DFT results

Compound	Space group	Case	Method	Calculated bandgap [eV]
orthorhombic V3P2O8	Cmce	-	HSE	3.59
TiVPd2Si2	Pmn21	-	r²SCAN	0.00
RhSeF	P63mc	-	HSE	2.26
RuIrTaSe6	Pmn21	-	r²SCAN+rVV10	0.24
hexagonal Mo3SiC2	P-6m2	non-spin-polarized	r²SCAN	0.00
orthorhombic Ga5ScAs	Pmm2	-	r²SCAN	0.00
Pb2TiO6	P42/mnm	-	r²SCAN+U+rVV10	1.35
ZrSi2S6	P21/c	-	r²SCAN+rVV10	1.17